Simulation summary

Q: What does r2SCAN+rVV10 give for lutetium-doped zinc blende Al0.67Sc0.33N, 2.08 at.% on the cation sublattice (cell and ions relaxed to zero stress, single Al31Sc16LuN48 SQS cell) (remark: not checked against measurements)?
A: The cell length a is 4.546 Å.

Task: estimate the PBEsol result for boron-doped zinc blende AlN, 16.7 at.% on the cation sublattice (cell and ions relaxed to zero stress, single Al40B8N48 SQS cell) (remark: not checked against measurements).
Answer: cell length a 4.254 Å

Q: What does r2SCAN+rVV10 give for Ge-doped polar orthorhombic Hf0.5Zr0.5O2 (Pca2₁) with Ge on 6.25% of cation sites ((111) epitaxial film, -2% biaxial strain, alloy modeled by one Hf15Zr15Ge2O64 SQS) (remark: not checked against measurements)?
A: The cell length a is 5.239 Å, the cell parameter b is 4.980 Å and the unit-cell dimension along the c axis is 5.018 Å.

Task: estimate the LDA result for wurtzite-type Al0.67Sc0.33N with calcium substituted on 8.33% and silicon on 8.33% of the cation sites (cell and ions relaxed to zero stress, single Al24Sc16Si4Ca4N48 SQS cell) (remark: not checked against measurements).
Answer: cell length a 3.289 Å and unit-cell dimension along the c axis 4.943 Å

Task: estimate the PBEsol result for rock salt Al0.67Sc0.33N with Ca on 4.17% of the cation sites and Si on 4.17% of the cation sites (stress-free, one quasi-random Al28Sc16Si2Ca2N48 cell) (remark: not checked against measurements).
Answer: cell length a 4.242 Å

Task: estimate the HSE06 result for wurtzite GaN with Ca on 16.7% of the cation sites and Ta on 8.33% of the cation sites (stress-free, one quasi-random Ga36Ca8Ta4N48 cell) (remark: not checked against measurements).
Answer: cell length a 3.309 Å and unit-cell dimension along the c axis 5.289 Å

Q: What does LDA give for Pca2₁ HfO2 with 6.25% La on cation sites, compensated by vacancies on 1.56% of O sites ((001) epitaxial film, -3% biaxial strain, alloy modeled by one Hf30La2O63 SQS) (remark: not checked against measurements)?
A: The cell length a is 5.055 Å, the cell parameter b is 4.853 Å and the unit-cell dimension along the c axis is 5.161 Å.

Q: What does r2SCAN give for Tl2PdSe2 (space group Pbam) (unit cell chosen so that c < a < b) (remark: without dispersion, so weakly bound layers or chains may lie too far apart)?
A: The cell length a is 6.117 Å, the cell parameter along the b axis is 11.523 Å and the length of lattice vector c is 3.709 Å.

Q: What does RPBE give for MoSi2 (space group I4/mmm) (in the C11b form)?
A: The cell length a is 3.230 Å and the length of lattice vector c is 7.899 Å.
Experimentally, MoSi2 (I4/mmm) has a = 3.203, c = 7.89 Å (CaC2 type).

Q: What does r2SCAN+rVV10 give for a (110) MgO/BeO superlattice in the rock-salt structure (3 and 1 cation planes in turn, stress-free, space group Pm, pseudocubic axes a ≤ b) (remark: not checked against measurements)?
A: The a-axis length is 4.117 Å, the unit-cell edge length b is 4.117 Å, the length of lattice vector c is 4.243 Å, the volume per f.u. is 17.96 Å3 and the largest departure of a unit-cell angle from 90° is 1.6 deg.

Task: estimate the PBEsol result for a (110) MgO/BeO superlattice in the rock-salt structure (2/1 periodicity in cation planes, stress-free P21/m structure, pseudocubic frame with a ≤ b) (remark: not checked against measurements).
Answer: a-axis length 4.106 Å, unit-cell edge length b 4.106 Å, length of lattice vector c 4.331 Å, volume per f.u. 18.20 Å3 and largest departure of a unit-cell angle from 90° 2.5 deg

Task: estimate the HSE06 result for Pca2₁ Hf0.5Zr0.5O2 with 12.5% Ga on cation sites, compensated by vacancies on 3.12% of O sites (cell and ions relaxed to zero stress, single Hf14Zr14Ga4O62 SQS cell) (remark: not checked against measurements; the polar phase is strongly distorted).
Answer: cell length a 5.265 Å, cell parameter b 5.023 Å and unit-cell dimension along the c axis 5.070 Å